Simulation summary

- orthorhombic InGa<sub>3</sub>PNAs<sub>2</sub> in Pmm2, (1,1) superlattice: rMS-RPBEl density of states within about 0.4 eV of the Fermi level 0.074 states/eV per atom